With r2SCAN, we obtain for Sc2YAlO6 [R-3] (remark: without LO-TO splitting) a highest zone-center phonon of 662 cm⁻¹.

With r2SCAN+SOC, we obtain for monoclinic cesium barium tin telluride (Cs2BaSn2Te4) [C2/m, monoclinic] a formation energy of -1.07 eV per atom.

Calculations on monoclinic Ca4Ir2PdPtZn2 [Cm, monoclinic] with PET-OMAD-S (machine-learned potential) yield a transverse speed of sound in a polycrystal of 2.144 km/s and an elastic Debye temperature of 263.0 K.

With r2SCAN+rVV10, we obtain for tetragonal scandium magnesium silicide (Sc2MgSi2) [P4/mbm, tetragonal] a formation energy of -0.73 eV per atom.

With r2SCAN+D3(BJ), we obtain for trigonal Ti2ZrS4Se2 [P3m1, trigonal] (-0.5% biaxial strain in the (0001) plane) a lattice constant a of 3.525 Å, a lattice constant c of 17.59 Å, a density of 4.149 g/cm³, a mean distance to the nearest neighbour of 2.493 Å, a shortest distance from S to its first shell of neighbours of 2.419 Å and a longest distance from S to its first shell of neighbours of 2.518 Å.

Calculations on tetragonal Ag2Bi2O2SSe [P4mm, tetragonal] with rVV10 yield an electron effective mass of 0.19 electron masses.

Calculations on rhombohedral CsClF6 [R-3, rhombohedral] with HSE06+BSE yield a binding energy of the lowest direct exciton of 2.957 eV and an energy of the lowest bright exciton of 2.503 eV.

Calculations on cubic Be-Ir-Ga compound Be4IrGa [F-43m, cubic] with LDA yield a hole mass (harmonic mean over directions) of 0.234 m_e.

With GFN1-xTB (tight binding), we obtain for In4NAs3 [P3m1] (at 3 GPa) a lowest optical phonon at the zone centre (negative if imaginary) of -30.75 cm⁻¹.

Calculations on rocksalt zinc telluride [Fm-3m, cubic] with SOGGA yield a formation energy of -0.15 eV per atom. In experiments on ZnTe (F-43m), the formation enthalpy is -119.3 kJ/mol, or -0.6182 eV/atom (298 K).

With PBEsol, we obtain for tetragonal Ca-Mg-Cu compound Ca3MgCu2 [P4/mmm, tetragonal] a computed band gap of 0.00 eV.

With HSE06, we obtain for rhombohedral Sr3Zn3BiAs2H3 [R3, rhombohedral] a density of 5.657 g/cm³, a mean distance to the nearest neighbour of 2.133 Å, a lattice constant a of 7.492 Å, a lattice constant c of 14.87 Å, a mean distance from Bi to its 3 nearest neighbours of 2.738 Å and a mean distance from As to its 3 nearest neighbours of 2.500 Å.